Simulation summary

Compound & Space group & Case & experiment & Method & Result \\
\hline
KPdCl3 & Pnma & - & - & r²SCAN & atomic volume 23.7 Å^3/atom \\
SrLaCuGaO5 & Cm & - & - & r²SCAN & atomic volume 13.6 Å^3/atom \\
Hf(AsO4)Cl & P4/nmm & - & - & r²SCAN & total magnetic moment per atom 0.00 μB per atom \\
K3BF6 & Fm-3m & - & - & r²SCAN+rVV10 & total magnetic moment per atom 0.00 μB per atom \\
Li2NiAlO4 & P-1 & - & - & r²SCAN+U & volumetric mass density 4.15 g/cc; ΔE vs. competing phases 0 meV/atom \\
TaHg & Pm-3m & no spin & - & r²SCAN & ΔEf 0.62 eV/atom \\
VAs2 & Immm & - & - & r²SCAN+rVV10 & volumetric mass density 6.89 g/cc; ΔE vs. competing phases 99 meV/atom; crystal binding energy relative to isolated atoms 4.05 eV/atom; DOS at the Fermi level 0.16 per eV per atom \\
Lu2CuPS2 & C2/m & - & - & HSE & calculated E_gap 0.44 eV \\
KNaO & C2/m & - & - & r²SCAN & atomic volume 17.6 Å^3/atom \\
Ni6MnO7 & R-3m & - & - & r²SCAN+U & ΔEf -1.33 eV/atom \\
rhombohedral lacunar spinel GaMo4Se8 & - & - & - & GGA-PBE & total magnetic moment per atom 0.08 μB per atom \\
CoGeF8 & P21/c & - & - & r²SCAN+U & specific capacity Q at full Li insertion 180 mAh/g; average Li intercalation voltage 6.01 V \\
BaCO3 & Pmmn & - & - & GGA-PBE & calculated lowest direct bandgap 4.63 eV \\
Ba4Sb2B2Se9 & P2/m & - & - & r²SCAN+rVV10 & volumetric mass density 5.06 g/cc; crystal binding energy relative to isolated atoms 4.26 eV/atom \\
LaAgO2 & R-3m & - & - & r²SCANh & ΔEf -2.39 eV/atom \\
LiAl(SO4)2 & C2 & - & - & HSE & calculated lowest direct bandgap 7.75 eV; volumetric mass density 2.05 g/cc; ΔE vs. competing phases 37 meV/atom \\
NdSeCl & P-62m & - & - & GGA-PBE & atomic volume 24.4 Å^3/atom \\
Ba2BN2H3 & I4mm & - & - & r²SCAN & ΔEf -0.75 eV/atom \\
K2LiAlH6 & R-3m & - & - & r²SCAN & atomic volume 12.1 Å^3/atom \\
K2FeO3 & C2/c & - & - & r²SCAN+U & volumetric mass density 3.21 g/cc; ΔE vs. competing phases 24 meV/atom \\
KPt2Ge2 & I4/mmm & - & - & r²SCAN & atomic volume 22.5 Å^3/atom \\
LuSF & P4/nmm & - & LuSF (hexagonal β, P63/mmc): density 6.73 g/cm³ (X-ray density) & r²SCAN & volumetric mass density 8.12 g/cc; ΔE vs. competing phases 16 meV/atom; crystal binding energy relative to isolated atoms 5.92 eV/atom \\
Ca3Fe8Ge2As6 & Amm2 & - & - & r²SCAN & atomic volume 18.5 Å^3/atom \\
ZrTi2S6 & C2/m & - & - & r²SCAN+rVV10 & volumetric mass density 3.42 g/cc; ΔE vs. competing phases 18 meV/atom; crystal binding energy relative to isolated atoms 5.40 eV/atom \\